## Rb4HCl2F (space group P2/m)
r2SCAN+rVV10 results
average partial charge on rubidium by Bader partitioning: 0.84 e
average partial charge on hydrogen by Bader partitioning: -0.77 e
average partial charge on chlorine by Bader partitioning: -0.85 e
average partial charge on fluorine by Bader partitioning: -0.89 e

## cinnabar-type mercury(II) selenide (space group P3221, trigonal)
r2SCAN+rVV10 results
average partial charge on mercury by Bader partitioning: 0.42 e
average partial charge on selenium by Bader partitioning: -0.42 e

## Bi2InO6 (space group P321, trigonal)
r²SCAN results
average partial charge on bismuth by Bader partitioning: 2.45 e
average partial charge on indium by Bader partitioning: 1.99 e
average partial charge on oxygen by Bader partitioning: -1.15 e

## Zn3Al13 (space group Amm2)
r²SCAN results
average partial charge on zinc by Bader partitioning: -0.54 e
average partial charge on aluminum by Bader partitioning: 0.12 e

## Sr2AgZnF8 (space group P-1, triclinic)
r²SCAN results
average partial charge on silver by Bader partitioning: 1.25 e
average partial charge on strontium by Bader partitioning: 1.73 e
average partial charge on zinc by Bader partitioning: 1.50 e
average partial charge on fluorine by Bader partitioning: -0.78 e

## Sc3MgN (space group P21/m, monoclinic)
r²SCAN results
average partial charge on scandium by Bader partitioning: 0.87 e
average partial charge on magnesium by Bader partitioning: -0.39 e
average partial charge on nitrogen by Bader partitioning: -2.06 e

## C6H10Cu4I4N8S2 (space group P-1, triclinic)
r2SCAN+rVV10 results
average partial charge on copper by Bader partitioning: 0.45 e
average partial charge on carbon by Bader partitioning: 0.35 e
average partial charge on nitrogen by Bader partitioning: -0.45 e
average partial charge on hydrogen by Bader partitioning: 0.09 e
average partial charge on sulfur by Bader partitioning: 0.27 e
average partial charge on iodine by Bader partitioning: -0.43 e

## Rb3Nb2AsSe11 (space group Cc, monoclinic)
r2SCAN+rVV10 results
average partial charge on rubidium by Bader partitioning: 0.82 e
average partial charge on niobium by Bader partitioning: 1.73 e
average partial charge on arsenic by Bader partitioning: 0.44 e
average partial charge on selenium by Bader partitioning: -0.58 e

## BaCu2Te2 (space group I4/mmm, tetragonal)
r2SCAN+rVV10 results
average partial charge on barium by Bader partitioning: 1.36 e
average partial charge on copper by Bader partitioning: 0.23 e
average partial charge on tellurium by Bader partitioning: -0.91 e

## Sc3Fe2Ge7 (space group Cmmm, orthorhombic)
r²SCAN results
average partial charge on scandium by Bader partitioning: 1.57 e
average partial charge on iron by Bader partitioning: -0.38 e
average partial charge on germanium by Bader partitioning: -0.56 e

## AgBF4 (silver fluoroborate) (space group Pnma, orthorhombic)
r²SCAN results
average partial charge on silver by Bader partitioning: 0.87 e
average partial charge on boron by Bader partitioning: 2.52 e
average partial charge on fluorine by Bader partitioning: -0.85 e

## C13H10CrO5 (space group P-1, triclinic)
r2SCAN+rVV10 results
average partial charge on chromium by Bader partitioning: 1.19 e
average partial charge on hydrogen by Bader partitioning: 0.14 e
average partial charge on carbon by Bader partitioning: 0.27 e
average partial charge on oxygen by Bader partitioning: -1.23 e

## HfCoSi3 (space group Cmmm, orthorhombic)
r²SCAN results
average partial charge on hafnium by Bader partitioning: 1.70 e
average partial charge on cobalt by Bader partitioning: -1.53 e
average partial charge on silicon by Bader partitioning: -0.05 e

## BaLaCuTe3 (space group Pnma, orthorhombic)
r2SCAN+rVV10 results
average partial charge on barium by Bader partitioning: 1.42 e
average partial charge on lanthanum by Bader partitioning: 1.72 e
average partial charge on copper by Bader partitioning: 0.16 e
average partial charge on tellurium by Bader partitioning: -1.10 e

## Mg3Pt2Al (space group Fd-3m, cubic)
r²SCAN results
average partial charge on magnesium by Bader partitioning: 1.53 e
average partial charge on platinum by Bader partitioning: -3.21 e
average partial charge on aluminum by Bader partitioning: 1.83 e

## InSn2I5 (space group I4/mcm, tetragonal)
r2SCAN+rVV10 results
average partial charge on indium by Bader partitioning: 0.69 e
average partial charge on tin by Bader partitioning: 0.98 e
average partial charge on iodine by Bader partitioning: -0.53 e